DFT results

crystal	space group	system	method	remark	result
tetragonal strontium zirconium oxide	-	-	RS-DDH	-	theoretical E_gap 5.69 eV
Fe1 S1 Se1(001) surface	P2_13	11.0 Å thick film	HSE12	-	theoretical E_gap 3.03 eV
Ba6SnGeO2	Fm-3m	-	MACE-MPA-0 (machine-learned potential)	-	cell volume per atom 32.3 Å³/atom
TiAl5	C2/m	(010) surface, 12.8 Å film	DFT-PBEsol	-	E_surf 1.00 J m⁻²
Ge1 Ni1 O3(0001) surface	R-3	18.2 Å thick film	HISS	-	maximum spin magnetic moment on a single atom 1.772 Bohr magnetons
Sc5Rh4Sn	P4/mmm	(110) surface, 6.7 Å film	DFT-PBEsol	-	E_vac − E_F 4.04 eV
Ca2PtAu	P21/m	-	optB88-vdW	-	density of states within about 0.2 eV of the Fermi energy 0.340 states/eV per atom
In1 Pt7	Fm-3m	point defect Cd_In, substitution level 1/8	DFT-r2SCAN	-	density of states within about 0.4 eV of the Fermi energy 1.099 states/eV per atom
Co1 Mn1 Ni6 Pd2	C2	-	DFT-PBEsol	-	total magnetic moment per atom 0.95 μB/atom
Au2 Cu1 Sn3	P2_1/m	point defect Mn_Cu, substitution level 1/4	DFT-PBEsol	-	cell parameter a 4.212 angstrom; b-axis length 5.433 angstrom; lattice parameter c 11.31 angstrom; average of the 8 shortest interatomic distances from the doping site 2.700 angstrom; change in average atomic volume -0.201 %
BaCu2Sb2Se6	P-1	(010) surface, 13.6 Å film	DFT (LDA)	doubtful: it includes the strain energy of another functional's geometry	E_surf 0.16 J m⁻²
O8 P2 Sn1 Sr1	P-3	point defect V_O (q = 0) (2-fold site), vs. pure elements, 36 atoms/cell	optB86b-vdW	doubtful: it includes the strain energy of another functional's geometry	energy of formation 3.93 eV